compound, space group, case, theory, theoretical band gap [eV]
Ag2SnPbBr6, Cm, "+2% biaxial strain in the (001) plane, other dimensions held", B1WC, 3.62